According to PBEsol, A15 Nb3Pb has a density of states within about 0.4 eV of the Fermi level of 1.148 states/eV per atom. According to PBEsol, KInS2 [I-42d] has a lowest optical phonon at the zone centre (negative if imaginary) of 58.82 cm⁻¹. When bulk Sb2Se3 (Pnma) is measured, the band gap is 1.2 eV (300 K). According to HSE06@PBE, a 2D sheet of Sb2Se3 [Pnma] (1 layer thick) has a computed band gap of 1.33 eV. At the PET-OMat-S (machine-learned potential) level, TaNb5C2N4 [Cm] shows a formation energy of -0.81 eV/atom.